formula  symmetry  functional  result
Sr₂Y₂Ge₂O  I4/mmm, #139  r2SCAN meta-GGA  solar energy absorption of an opaque layer 61 %; light transmittance τv of a 10 nm layer 39 %; width of the hyperbolic region 0.00 eV; mean imaginary part of the interband dielectric function from 800 to 2500 nm 11
Ag₂HgGeSe₄  I4̄2m, #121  r²SCAN+rVV10  solar energy absorption of an opaque layer 71 %; light transmittance τv of a 10 nm layer 54 %; width of the hyperbolic region 0.00 eV; mean imaginary part of the interband dielectric function from 800 to 2500 nm 3.5
Sr₂Eu₂Bi₂O  I4/mmm, #139  r²SCAN+rVV10  solar energy absorption of an opaque layer 69 %; light transmittance τv of a 10 nm layer 50 %; width of the hyperbolic region 0.00 eV; mean imaginary part of the interband dielectric function from 800 to 2500 nm 4.8
WGeAs  C2/m  r2SCAN meta-GGA  solar energy absorption of an opaque layer 54 %; light transmittance τv of a 10 nm layer 23 %; width of the hyperbolic region 0.00 eV; mean imaginary part of the interband dielectric function from 800 to 2500 nm 15
PdZr₃S₆  R3̄, #148  r2SCAN meta-GGA  solar energy absorption of an opaque layer 64 %; light transmittance τv of a 10 nm layer 53 %; width of the hyperbolic region 0.00 eV; mean imaginary part of the interband dielectric function from 800 to 2500 nm 14
Tl4Se2S  Cmcm  r²SCAN+rVV10  solar energy absorption of an opaque layer 66 %; light transmittance τv of a 10 nm layer 47 %; width of the hyperbolic region 0.00 eV; mean imaginary part of the interband dielectric function from 800 to 2500 nm 9.8
LaAuAs  P6₃/mmc, #194  r2SCAN meta-GGA  solar energy absorption of an opaque layer 53 %; light transmittance τv of a 10 nm layer 31 %; width of the hyperbolic region 0.00 eV; mean imaginary part of the interband dielectric function from 800 to 2500 nm 18
SrCu₂OSe  Cmcm, #63  r2SCAN meta-GGA  solar energy absorption of an opaque layer 71 %; light transmittance τv of a 10 nm layer 52 %; width of the hyperbolic region 0.00 eV; mean imaginary part of the interband dielectric function from 800 to 2500 nm 3.5
Ba3Pd2Bi4  C2/m  r²SCAN+rVV10  solar energy absorption of an opaque layer 55 %; light transmittance τv of a 10 nm layer 30 %; width of the hyperbolic region 0.00 eV; mean imaginary part of the interband dielectric function from 800 to 2500 nm 15
Ba₂CuGeSi₂  Fmmm, #69  r2SCAN meta-GGA  solar energy absorption of an opaque layer 59 %; light transmittance τv of a 10 nm layer 32 %; width of the hyperbolic region 0.00 eV; mean imaginary part of the interband dielectric function from 800 to 2500 nm 15
AuRhSe₄  C2/m, #12  r2SCAN meta-GGA  solar energy absorption of an opaque layer 45 %; light transmittance τv of a 10 nm layer 19 %; width of the hyperbolic region 0.00 eV; mean imaginary part of the interband dielectric function from 800 to 2500 nm 27
Gd₂MgTl  Fm3̄m, #225  r2SCAN meta-GGA  solar energy absorption of an opaque layer 45 %; light transmittance τv of a 10 nm layer 22 %; mean imaginary part of the interband dielectric function from 800 to 2500 nm 33